KCa7Si3O12F3 (space group P31c) was studied in DFT (r2SCAN), where its energy above the convex hull equals 0.0 meV per atom, its cohesive energy per atom equals 5.95 eV atom⁻¹ and its calculated density equals 3.25 g/cm³.